{"formula": "beta-W-type Nb3In", "case": "zirconium substituting for indium (Zr(In)), 1 in 8", "xc": "LDA", "density of states within about 0.4 eV of the Fermi level [states/eV per atom]": 1.208}
{"formula": "Sc6Ga2O", "sg": "Fm-3m", "case": "neutral Ga-on-Sc antisite, 36-atom cell", "xc": "PBEsol", "density of states within about 0.4 eV of the Fermi level [states/eV per atom]": 0.927}
{"formula": "Cu4GaGe", "sg": "Imma", "case": "platinum substituting for copper (Pt(Cu)) (next to 7 Cu, 4 Ga and 1 Ge), 12.5% Pt", "xc": "PBEsol", "density of states within about 0.4 eV of the Fermi level [states/eV per atom]": 0.265}
{"formula": "La5Ti2O12", "sg": "C2/m", "case": "neutral titanium vacancy (V(Ti)), 38-atom cell", "xc": "r²SCAN+SOC", "density of states within about 0.4 eV of the Fermi level [states/eV per atom]": 1.012}
{"formula": "Sc2TeSe", "sg": "R3m", "case": "I substituting for Te, 1 in 7", "xc": "r²SCAN", "density of states within about 0.4 eV of the Fermi level [states/eV per atom]": 0.570}
{"formula": "Zr2ZnN", "sg": "R-3m", "xc": "AM05", "density of states within about 0.4 eV of the Fermi level [states/eV per atom]": 0.504}
{"formula": "Ca2Ni4AlSi3", "sg": "P-4m2", "xc": "HSE06", "density of states within about 0.4 eV of the Fermi level [states/eV per atom]": 0.470}
{"formula": "CaMn4Al8", "sg": "I4/mmm", "xc": "PBEsol", "remark": "not the ground state; doubtful", "density of states within about 0.4 eV of the Fermi level [states/eV per atom]": 0.749}
{"formula": "Mg5CuZn4", "sg": "P4/mmm", "xc": "vdW-DF2", "density of states within about 0.4 eV of the Fermi level [states/eV per atom]": 0.301}
{"formula": "HfTiPt2Se8", "sg": "P2/m", "xc": "SCAN", "density of states within about 0.4 eV of the Fermi level [states/eV per atom]": 0.204}
{"formula": "Ta6TiC7", "sg": "R-3m", "case": "nitrogen substituting for carbon (N(C)) (site 1 of 4), 14.3% N", "xc": "r²SCAN", "density of states within about 0.4 eV of the Fermi level [states/eV per atom]": 0.317}
{"formula": "Ca2SnBi4", "sg": "I4/mmm", "case": "neutral Bi vacancy, 28-atom cell", "xc": "PBEsol", "density of states within about 0.4 eV of the Fermi level [states/eV per atom]": 0.481}
{"formula": "Y2AuZn3Ga4", "sg": "C222", "case": "aluminum substituting for gallium (Al(Ga)) (site 1 of 3), 1 in 12", "xc": "r²SCAN+SOC", "density of states within about 0.4 eV of the Fermi level [states/eV per atom]": 0.302}
{"formula": "SrMgPd2Ga", "sg": "I-4m2", "xc": "HSE06", "density of states within about 0.4 eV of the Fermi level [states/eV per atom]": 0.395}
{"formula": "SnGe4C", "sg": "Cm", "case": "indium substituting for germanium (In(Ge)) (next to 1 C), 4.17% In", "xc": "rev-vdW-DF2", "density of states within about 0.4 eV of the Fermi level [states/eV per atom]": 0.147}
{"formula": "ScTiNi4Al2", "sg": "P4/mmm", "case": "W substituting for Ti, 1 in 4", "xc": "r²SCAN+SOC", "density of states within about 0.4 eV of the Fermi level [states/eV per atom]": 0.639}
{"formula": "Ir2Ga", "sg": "P2/m", "case": "palladium substituting for iridium (Pd(Ir)) (next to 6 Ga and 7 Ir), 1 in 16", "xc": "HSE06", "density of states within about 0.4 eV of the Fermi level [states/eV per atom]": 0.345}
{"formula": "LaY5Sb3As3", "sg": "Cm", "xc": "WC", "density of states within about 0.4 eV of the Fermi level [states/eV per atom]": 0.164}
{"formula": "ScRu2Ga2", "sg": "P4/mbm", "case": "tin substituting for gallium (Sn(Ga)), 1 in 12", "xc": "HSE06", "density of states within about 0.4 eV of the Fermi level [states/eV per atom]": 0.309}
{"formula": "Hf5Zr2N7", "sg": "I4/mmm", "case": "carbon substituting for nitrogen (C(N)) (site 2 of 4), 2.86% C", "xc": "PBEsol", "density of states within about 0.4 eV of the Fermi level [states/eV per atom]": 0.295}
{"formula": "AuAgIn", "sg": "I4mm", "xc": "r²SCAN+D3(BJ)", "density of states within about 0.4 eV of the Fermi level [states/eV per atom]": 0.303}
{"formula": "SrZn3", "sg": "Pmmn", "xc": "r²SCAN+SOC", "density of states within about 0.4 eV of the Fermi level [states/eV per atom]": 0.428}
{"formula": "β-molybdenum digermanide", "sg": "I4/mmm", "case": "gold substituting for germanium (Au(Ge)), 1 in 18", "xc": "optB88-vdW", "density of states within about 0.4 eV of the Fermi level [states/eV per atom]": 0.392}
{"formula": "Zr2Pd9Zn", "sg": "P4/mmm", "xc": "r²SCAN+SOC", "density of states within about 0.4 eV of the Fermi level [states/eV per atom]": 0.461}
{"formula": "Ba2SrAu", "sg": "P4/mmm", "xc": "PBEsol", "density of states within about 0.4 eV of the Fermi level [states/eV per atom]": 1.025}
{"formula": "Ag2V3S6Se", "sg": "P-62m", "xc": "r²SCAN", "density of states within about 0.4 eV of the Fermi level [states/eV per atom]": 0.456}
{"formula": "AgCuTl2Cl6", "sg": "I4/mmm", "case": "gallium substituting for thallium (Ga(Tl)), 1 in 8", "xc": "HSE12s", "density of states within about 0.4 eV of the Fermi level [states/eV per atom]": 0.208}
{"formula": "Mg5In", "sg": "Cmmm", "case": "neutral magnesium vacancy (V(Mg)) (site 3 of 3), 36-atom cell", "xc": "LDA", "density of states within about 0.4 eV of the Fermi level [states/eV per atom]": 0.423}
{"formula": "TaNb5Mo6", "sg": "Immm", "xc": "vdW-DF3-opt1", "density of states within about 0.4 eV of the Fermi level [states/eV per atom]": 0.709}
{"formula": "Zr2Pt2GaAl", "sg": "P-6m2", "xc": "r²SCAN+rVV10+SOC", "density of states within about 0.4 eV of the Fermi level [states/eV per atom]": 0.626}
{"formula": "Ti2Co3Sn2", "sg": "R3m", "case": "aluminum substituting for cobalt (Al(Co)) (site 2 of 3), 1 in 12", "xc": "LDA", "density of states within about 0.4 eV of the Fermi level [states/eV per atom]": 0.656, "spin polarisation near the Fermi level [%]": 11.21, "net spin moment of the cell [μB]": 6.386, "largest spin moment on one atom [μB]": 0.932}
{"formula": "CaPdRhGe2", "sg": "I-4m2", "case": "neutral Ca interstitial, 25-atom cell", "xc": "PBEsol", "density of states within about 0.4 eV of the Fermi level [states/eV per atom]": 0.439}